{"formula": "rhombohedral Pb4Zn3Se7", "sg": "R3m, #160", "xc": "WC", "density of states within about 0.4 eV of the Fermi energy [states/eV per atom]": 0.078}
{"formula": "trigonal Pt3SeS3Te2", "sg": "P3m1, #156", "case": "P3m1 ordering, 0% unlike pairs", "xc": "OFR2", "density of states within about 0.4 eV of the Fermi energy [states/eV per atom]": 0.284}
{"formula": "In5BN5P", "sg": "Cm", "xc": "r²SCAN", "density of states within about 0.4 eV of the Fermi energy [states/eV per atom]": 0.036}
{"formula": "cubic CuCr2Te4", "sg": "Fd-3m, #227", "case": "uudd state", "xc": "GGA-PBEsol", "density of states within about 0.4 eV of the Fermi energy [states/eV per atom]": 0.419, "largest atomic spin magnetic moment [Bohr magnetons]": 2.757, "ΔE relative to the FM-initialised state [meV per Cr atom]": 89.05, "lab value": "CuCr2Te4 (spinel, Fd-3m): ordered moment = 3.1118 μB (for Cr, 4.2 K, B site)"}
{"formula": "trigonal In5AlN4P2", "sg": "P3m1, #156", "xc": "AM05", "density of states within about 0.4 eV of the Fermi energy [states/eV per atom]": 0.092}
{"formula": "NaTi2O4", "sg": "Fd-3m", "xc": "LAK", "density of states within about 0.4 eV of the Fermi energy [states/eV per atom]": 0.333}
{"formula": "tetragonal Ni6AgAuZn4", "sg": "I4/mmm, #139", "case": "constrained to the Pd6AgAuZn4 lattice", "xc": "r2SCAN+rVV10", "density of states within about 0.4 eV of the Fermi energy [states/eV per atom]": 0.762}
{"formula": "Zr3InN2", "sg": "P63/mmc", "case": "at 4 GPa", "xc": "r²SCAN", "density of states within about 0.4 eV of the Fermi energy [states/eV per atom]": 0.455}
{"formula": "orthorhombic TiMnV4Mo2", "sg": "Pmmn, #59", "xc": "optPBE-vdW", "density of states within about 0.4 eV of the Fermi energy [states/eV per atom]": 1.089}
{"formula": "trigonal Ni4Cu5Sn3", "sg": "P3m1, #156", "case": "(11-20)-plane biaxial strain: +1%, cell clamped out of plane", "xc": "GGA-PBEsol", "density of states within about 0.4 eV of the Fermi energy [states/eV per atom]": 0.479, "energy relative to the unstrained structure [meV atom⁻¹]": 2.830, "average in-plane stress (tensile positive) [GPa]": 3.350}
{"formula": "cubic Si (silicon)", "sg": "Pm-3m, #221", "case": "starting from the R-3m structure", "xc": "rev-vdW-DF2", "density of states within about 0.4 eV of the Fermi energy [states/eV per atom]": 0.450, "relative total energy (Pm-3m phase taken as zero) [meV atom⁻¹]": 3.84}
{"formula": "orthorhombic CaTi2O4", "sg": "Cmcm, #63", "case": "ε_biax = +0.5% in the (001) plane", "xc": "r²SCAN", "density of states within about 0.4 eV of the Fermi energy [states/eV per atom]": 0.428, "energy relative to the unstrained structure [meV atom⁻¹]": 0.570, "average in-plane stress (tensile positive) [GPa]": 1.719}
{"formula": "orthorhombic Cu3Mo13", "sg": "Amm2, #38", "case": "constrained to the Ti3Mo13 lattice", "xc": "GGA-PBEsol", "density of states within about 0.4 eV of the Fermi energy [states/eV per atom]": 0.848}
{"formula": "trigonal BaMoAsO6", "sg": "P-31m, #162", "xc": "OFR2", "density of states within about 0.4 eV of the Fermi energy [states/eV per atom]": 0.226, "spin polarisation near the Fermi level [%]": 81.77, "largest atomic spin magnetic moment [Bohr magnetons]": 0.845}
{"formula": "Cu3AuAg2Zn8", "sg": "Pm", "case": "at 5 GPa", "xc": "OFR2", "remark": "doubtful: the cells may differ in a second way, such as a distortion that only some of them made, so their differences needn't come from the stated change", "density of states within about 0.4 eV of the Fermi energy [states/eV per atom]": 0.271}
{"formula": "orthorhombic Ni7Ge4", "sg": "Imm2, #44", "xc": "GGA-PBEsol", "density of states within about 0.4 eV of the Fermi energy [states/eV per atom]": 0.523}
{"formula": "monoclinic Zr8Ir5RhPd2", "sg": "Cm, #8", "case": "constrained to the Zr8Ir5RhCo2 lattice", "xc": "r²SCAN", "density of states within about 0.4 eV of the Fermi energy [states/eV per atom]": 0.639}
{"formula": "Ni3AuSn2", "sg": "P63/mmc", "case": "-0.75% biaxial strain in the (0001) plane", "xc": "GGA-PBEsol", "density of states within about 0.4 eV of the Fermi energy [states/eV per atom]": 0.513, "energy relative to the unstrained structure [meV atom⁻¹]": 1.817, "average in-plane stress (tensile positive) [GPa]": -2.328}
{"formula": "monoclinic Pb8Te3SeH8", "sg": "C2/m, #12", "xc": "N12", "density of states within about 0.4 eV of the Fermi energy [states/eV per atom]": 0.169}
{"formula": "ScCu7O12", "sg": "Im-3", "xc": "r²SCAN", "density of states within about 0.4 eV of the Fermi energy [states/eV per atom]": 0.370}
{"formula": "HfZr5N5", "sg": "C2/m", "xc": "r²SCAN", "density of states within about 0.4 eV of the Fermi energy [states/eV per atom]": 0.363}
{"formula": "trigonal Ge8SiC7", "sg": "P3m1, #156", "case": "at 1 GPa", "xc": "rev-vdW-DF2", "density of states within about 0.4 eV of the Fermi energy [states/eV per atom]": 0.248}
{"formula": "Ge3Si6C5", "sg": "R3m", "xc": "LDA", "density of states within about 0.4 eV of the Fermi energy [states/eV per atom]": 0.259}
{"formula": "hexagonal Nb3InO9", "sg": "P6mm, #183", "xc": "r²SCAN", "density of states within about 0.4 eV of the Fermi energy [states/eV per atom]": 0.377}